PET-MAD-S 1.6 (machine-learned potential) gives monoclinic K₂H₂S in C2/c a formation energy from the elements of -0.76 eV atom⁻¹.
HSE gives orthorhombic ordered Mg₀.₇₅Zn₀.₂₅O in Pmmm a formation energy from the elements of -2.50 eV atom⁻¹.
LDA predicts that orthorhombic Ca₂LaSe₃ in Immm has a formation energy from the elements of -2.06 eV atom⁻¹.
rVV10 gives cubic K₂YO₆I in Fm3̄m a formation energy from the elements of -1.91 eV atom⁻¹.
r2SCAN+SOC predicts that triclinic Zn₃CdSb₄P₄ in P1 has a formation energy from the elements of -0.04 eV atom⁻¹.
SG4 gives La2AgZn3 in Cm a formation energy from the elements of -0.32 eV atom⁻¹.
r²SCAN predicts that Ba2ZnCuP2 in P-6m2 has a formation energy from the elements of -0.85 eV atom⁻¹.
SOGGA gives tetragonal Rh₂Ni₃ in I4/mmm a formation energy from the elements of 0.07 eV atom⁻¹.
HSE predicts that trigonal LaAl₂B₂ in P3̄m1 has a formation energy from the elements of -0.16 eV atom⁻¹.
r²SCAN predicts that AgHg2GaTe4 in I-42m has a formation energy from the elements of -0.27 eV atom⁻¹.
LDA gives tetragonal WNiCu₂ in P4mm a formation energy from the elements of 0.09 eV atom⁻¹.
r²SCAN gives orthorhombic Al₅As₃Se₃ in Pmm2 a formation energy from the elements of -0.80 eV atom⁻¹.
r²SCAN predicts that tetragonal OsGaTl in I4mm has a formation energy from the elements of 0.45 eV atom⁻¹.
N12 gives tetragonal MgTiGa₆ in P4/mmm a formation energy from the elements of -0.31 eV atom⁻¹.
N12 gives tetragonal TaAu in P4/nmm a formation energy from the elements of 0.00 eV atom⁻¹.
MACE-MPA-0 (machine-learned potential) gives rhombohedral ordered AlAs₀.₅Sb₀.₅ in R3m a formation energy from the elements of -0.29 eV atom⁻¹.